First-principles data

Task: estimate the HSE06+SOC result for the InAlP (37.5% In)/In0.1875Al0.8125As0.5625P0.4375 heterojunction, pseudomorphic on GaAs(001).
Answer: electron barrier from the first layer into the second 0.046 eV, hole barrier from the first layer into the second -0.193 eV, theoretical first layer's gap 2.141 eV and theoretical second layer's gap 1.993 eV

Q: What does HSE06+SOC give for InAs/In0.6875Ga0.3125As0.6875Sb0.3125 on InAs(001)?
A: The electron barrier from the first layer into the second is 0.165 eV, the hole barrier from the first layer into the second is -0.285 eV, the theoretical first layer's gap is 0.300 eV and the theoretical second layer's gap is 0.180 eV.